Calculated properties

## CoIrAgAl3 (space group I4/mmm, tetragonal)
DFT-PBEsol results
stiffness matrix element C33: 147.4 GPa
stiffness matrix element C44: 84.64 GPa
VRH Poisson's ratio: 0.334
longitudinal wave speed cL in a polycrystal: 5.081 km/s
polycrystalline transverse sound velocity: 2.537 km/s
Debye characteristic temperature from elastic data: 354.5 K

## niobium disulfide (space group P63/mmc, hexagonal), relaxed from P63/mmc
rVV10 results
stiffness matrix element C33: 57.05 GPa
stiffness matrix element C44: 15.48 GPa
VRH Poisson's ratio: 0.243

## BaSrMgH6 (space group P3m1, trigonal)
DFT-PBEsol results
stiffness matrix element C33: 87.06 GPa
stiffness matrix element C44: 36.85 GPa
VRH Poisson's ratio: 0.182
longitudinal wave speed cL in a polycrystal: 5.007 km/s
polycrystalline transverse sound velocity: 3.120 km/s
Debye characteristic temperature from elastic data: 439.5 K

## Sr2Cu2BiSb (space group P-4m2, tetragonal)
DFT-HSE06 results
stiffness matrix element C33: 97.69 GPa
stiffness matrix element C44: 5.35 GPa
VRH Poisson's ratio: 0.359
longitudinal wave speed cL in a polycrystal: 3.149 km/s
polycrystalline transverse sound velocity: 1.475 km/s
Debye characteristic temperature from elastic data: 165.1 K

## CdPb4Se5 (space group I4/mmm)
DFT-PBEsol results
stiffness matrix element C33: 130.2 GPa
stiffness matrix element C44: 14.47 GPa
VRH Poisson's ratio: 0.281
longitudinal wave speed cL in a polycrystal: 3.304 km/s
polycrystalline transverse sound velocity: 1.823 km/s
Debye characteristic temperature from elastic data: 200.8 K

## Sc2MoO6 (space group I-42m, tetragonal)
DFT-HSE06 results
stiffness matrix element C33: 266.5 GPa
stiffness matrix element C44: 55.87 GPa
VRH Poisson's ratio: 0.332
longitudinal wave speed cL in a polycrystal: 7.444 km/s
polycrystalline transverse sound velocity: 3.737 km/s
Debye characteristic temperature from elastic data: 542.8 K

## BaGeV2O8 (space group P-3m1)
DFT-PBEsol results
stiffness matrix element C33: 101.3 GPa
stiffness matrix element C44: 29.95 GPa
VRH Poisson's ratio: 0.305
longitudinal wave speed cL in a polycrystal: 5.581 km/s
polycrystalline transverse sound velocity: 2.954 km/s
Debye characteristic temperature from elastic data: 399.2 K

## Ti2HfC (space group P63/mmc, hexagonal)
DFT-r2SCAN results
stiffness matrix element C33: 233.9 GPa
stiffness matrix element C44: 56.30 GPa
VRH Poisson's ratio: 0.279
longitudinal wave speed cL in a polycrystal: 5.500 km/s
polycrystalline transverse sound velocity: 3.045 km/s
Debye characteristic temperature from elastic data: 406.6 K

## GaB2NSb2 (space group P3m1)
DFT-HSE06 results
stiffness matrix element C33: 271.7 GPa
stiffness matrix element C44: 64.64 GPa
VRH Poisson's ratio: 0.212
longitudinal wave speed cL in a polycrystal: 5.990 km/s
polycrystalline transverse sound velocity: 3.620 km/s
Debye characteristic temperature from elastic data: 472.5 K

## Ta5RuGe2 (space group P-4m2, tetragonal)
DFT-PBEsol results
stiffness matrix element C33: 456.5 GPa
stiffness matrix element C44: 90.63 GPa
VRH Poisson's ratio: 0.287
longitudinal wave speed cL in a polycrystal: 4.946 km/s
polycrystalline transverse sound velocity: 2.704 km/s
Debye characteristic temperature from elastic data: 355.7 K

## Pt2In3 (space group P-3m1, trigonal)
DFT-r2SCAN results
stiffness matrix element C33: 217.4 GPa
stiffness matrix element C44: 49.41 GPa
VRH Poisson's ratio: 0.339
longitudinal wave speed cL in a polycrystal: 3.950 km/s
polycrystalline transverse sound velocity: 1.952 km/s
Debye characteristic temperature from elastic data: 239.8 K

## La2PbI2 (space group R-3m, rhombohedral)
rev-vdW-DF2 results
stiffness matrix element C33: 25.85 GPa
stiffness matrix element C44: 9.39 GPa
VRH Poisson's ratio: 0.269

## Sc3As2Te (space group P-3m1, trigonal)
DFT-r2SCAN results
stiffness matrix element C33: 139.9 GPa
stiffness matrix element C44: 65.05 GPa
VRH Poisson's ratio: 0.225
longitudinal wave speed cL in a polycrystal: 5.512 km/s
polycrystalline transverse sound velocity: 3.284 km/s
Debye characteristic temperature from elastic data: 385.2 K

## Ti2Se (space group P63/mmc, hexagonal)
DFT-r2SCAN results
stiffness matrix element C33: 263.1 GPa
stiffness matrix element C44: 92.70 GPa
VRH Poisson's ratio: 0.263
longitudinal wave speed cL in a polycrystal: 6.127 km/s
polycrystalline transverse sound velocity: 3.477 km/s
Debye characteristic temperature from elastic data: 442.9 K

## Nb8Au (space group I4/mmm)
DFT-r2SCAN results
stiffness matrix element C33: 259.5 GPa
stiffness matrix element C44: 46.03 GPa
VRH Poisson's ratio: 0.380
longitudinal wave speed cL in a polycrystal: 5.034 km/s
polycrystalline transverse sound velocity: 2.217 km/s
Debye characteristic temperature from elastic data: 284.8 K

## Ca2AuP (space group R3m, rhombohedral)
DFT-PBEsol results
stiffness matrix element C33: 60.24 GPa
stiffness matrix element C44: 20.22 GPa
VRH Poisson's ratio: 0.304
longitudinal wave speed cL in a polycrystal: 3.697 km/s
polycrystalline transverse sound velocity: 1.960 km/s
Debye characteristic temperature from elastic data: 220.4 K

## scandium monoselenide (space group P63/mmc, hexagonal), constrained to the ScTe lattice
DFT-PBEsol results
stiffness matrix element C33: 72.46 GPa
stiffness matrix element C44: 33.26 GPa
VRH Poisson's ratio: 0.152
longitudinal wave speed cL in a polycrystal: 4.062 km/s
polycrystalline transverse sound velocity: 2.602 km/s
Debye characteristic temperature from elastic data: 293.2 K

## Rb2CaMgSb2 (space group P-4m2, tetragonal)
DFT-r2SCAN results
stiffness matrix element C33: 32.59 GPa
stiffness matrix element C44: 8.29 GPa
VRH Poisson's ratio: 0.263
longitudinal wave speed cL in a polycrystal: 3.269 km/s
polycrystalline transverse sound velocity: 1.854 km/s
Debye characteristic temperature from elastic data: 183.3 K

## Ta4Ir (space group I4/m, tetragonal)
DFT-HSE06 results
stiffness matrix element C33: 348.6 GPa
stiffness matrix element C44: 78.82 GPa
VRH Poisson's ratio: 0.343
longitudinal wave speed cL in a polycrystal: 4.478 km/s
polycrystalline transverse sound velocity: 2.189 km/s
Debye characteristic temperature from elastic data: 284.4 K

## ZrNi4Zn2Ge (space group P4/mmm, tetragonal)
DFT-r2SCAN results
stiffness matrix element C33: 181.6 GPa
stiffness matrix element C44: 72.62 GPa
VRH Poisson's ratio: 0.365
longitudinal wave speed cL in a polycrystal: 5.175 km/s
polycrystalline transverse sound velocity: 2.388 km/s
Debye characteristic temperature from elastic data: 341.3 K

## TaCoGe2 (space group P4/nmm, tetragonal), constrained to the HfCoGe2 lattice
DFT-PBEsol results
stiffness matrix element C33: 211.2 GPa
stiffness matrix element C44: 94.62 GPa
VRH Poisson's ratio: 0.246
longitudinal wave speed cL in a polycrystal: 4.819 km/s
polycrystalline transverse sound velocity: 2.798 km/s
Debye characteristic temperature from elastic data: 372.2 K

## Zr3Se2Te4 (space group P-3m1, trigonal)
r²SCAN+D3(BJ) results
stiffness matrix element C33: 38.16 GPa
stiffness matrix element C44: 12.94 GPa
VRH Poisson's ratio: 0.211

## AgPbTeF (space group P4/nmm, tetragonal)
DFT-r2SCAN results
stiffness matrix element C33: 66.32 GPa
stiffness matrix element C44: 20.43 GPa
VRH Poisson's ratio: 0.343
longitudinal wave speed cL in a polycrystal: 3.126 km/s
polycrystalline transverse sound velocity: 1.528 km/s
Debye characteristic temperature from elastic data: 180.7 K

## NaAlSe2 (space group I4/mcm)
optPBE-vdW results
stiffness matrix element C33: 106.5 GPa
stiffness matrix element C44: 14.80 GPa
VRH Poisson's ratio: 0.346

## Na2Ta2Se3S (space group P3m1, trigonal)
DFT-r2SCAN results
stiffness matrix element C33: 128.7 GPa
stiffness matrix element C44: 42.00 GPa
VRH Poisson's ratio: 0.231
longitudinal wave speed cL in a polycrystal: 4.445 km/s
polycrystalline transverse sound velocity: 2.629 km/s
Debye characteristic temperature from elastic data: 321.8 K

## MgCdZn2Se4 (space group I-42m, tetragonal)
DFT-r2SCAN results
stiffness matrix element C33: 78.98 GPa
stiffness matrix element C44: 29.63 GPa
VRH Poisson's ratio: 0.331
longitudinal wave speed cL in a polycrystal: 4.226 km/s
polycrystalline transverse sound velocity: 2.123 km/s
Debye characteristic temperature from elastic data: 242.6 K

## LiScZr2O6 (space group R3)
DFT-PBEsol results
stiffness matrix element C33: 204.2 GPa
stiffness matrix element C44: 75.15 GPa
VRH Poisson's ratio: 0.271
longitudinal wave speed cL in a polycrystal: 7.076 km/s
polycrystalline transverse sound velocity: 3.968 km/s
Debye characteristic temperature from elastic data: 576.9 K

## BiTlSeTe (space group P-6m2, hexagonal)
DFT-HSE06 results
stiffness matrix element C33: 52.72 GPa
stiffness matrix element C44: 19.33 GPa
VRH Poisson's ratio: 0.285
longitudinal wave speed cL in a polycrystal: 2.720 km/s
polycrystalline transverse sound velocity: 1.493 km/s
Debye characteristic temperature from elastic data: 155.0 K

## Mo2Ag2CuAl3 (space group P4mm, tetragonal)
DFT-HSE06 results
stiffness matrix element C33: 211.3 GPa
stiffness matrix element C44: 65.75 GPa
VRH Poisson's ratio: 0.313

## Hf6Bi2As (space group P-62m)
DFT-r2SCAN results
stiffness matrix element C33: 165.9 GPa
stiffness matrix element C44: 61.91 GPa
VRH Poisson's ratio: 0.325
longitudinal wave speed cL in a polycrystal: 3.665 km/s
polycrystalline transverse sound velocity: 1.865 km/s
Debye characteristic temperature from elastic data: 223.1 K

## Ni2AgCu3 (space group P4/mmm)
DFT-r2SCAN results
stiffness matrix element C33: 163.7 GPa
stiffness matrix element C44: 96.41 GPa
VRH Poisson's ratio: 0.397
longitudinal wave speed cL in a polycrystal: 4.704 km/s
polycrystalline transverse sound velocity: 1.943 km/s
Debye characteristic temperature from elastic data: 285.6 K

## Ca2YSe3 (space group P-3m1, trigonal), constrained to the Ca2YS3 lattice
DFT-HSE06 results
stiffness matrix element C33: 141.7 GPa
stiffness matrix element C44: 81.47 GPa
VRH Poisson's ratio: 0.275
longitudinal wave speed cL in a polycrystal: 5.769 km/s
polycrystalline transverse sound velocity: 3.212 km/s
Debye characteristic temperature from elastic data: 379.3 K